SrGa2O4 in I-42d, #122, neutral missing strontium atom, 28 atoms per supercell
functional: DD-r2SCANH
net μ_spin per cell: 2 μB
largest on-site spin moment: 0.311 μB

CsCdBiBr6 in P312, (11-20) surface, 3.6 Å film
functional: HSE
EA: 3.60 eV

Zr2PtPdCu2In2 in P-4m2, neutral Zr-on-Pd antisite, 32-atom cell
functional: HSE
DOS near EF (about ±0.4 eV): 0.424 states/eV per atom

D022 TaAl3, lithium-for-tantalum substitution, substituted fraction x = 1/9
functional: LDA
DOS near EF (about ±0.4 eV): 0.219 states/eV per atom

Sb2S3 in P-1, sheet, 2 layers
functional: r2SCAN+D3(BJ)
average electron effective mass: 0.71 m_e

Nb5WCN5 in Cm, #8, neutral missing nitrogen atom (site 5 of 5), 36 atoms per supercell
functional: GGA-PBEsol
DOS near EF (about ±0.4 eV): 0.299 states/eV per atom

ZrRuIrAl in F-43m, neutral Zr-on-Ru antisite, 32-atom cell
functional: r²SCAN
average outward movement of the atoms coordinating the defect site: 0.080 angstrom
largest displacement magnitude among host-lattice atoms: 0.096 angstrom

Cd5S2Te3 in Imm2, #44, neutral missing tellurium atom (site 1 of 2), 30-atom supercell, referenced to the pure elements
functional: GGA-PBEsol
defect formation enthalpy ΔHf: 2.31 eV

NbRhAu (110) in I4mm, #107, 11.9-Å-thick slab
functional: HISS
DOS near EF (about ±0.2 eV): 0.454 states/eV per atom

Li11PbNb4O16 in P2, #3
functional: HISS
remark: doubtful
calculated width of the largest electronic gap close to EF: 2.676 eV

LaAu2ZnGa (100) in I-4m2, #119, 8.6-Å-thick slab
functional: r2SCAN+SOC
surface energy γ: 1.12 J m-2

La2Pd3AgP4 in C222, #21
functional: r²SCAN
lattice parameter a: 6.170 angstrom
unit-cell edge length b: 6.183 angstrom
unit-cell parameter c: 9.688 angstrom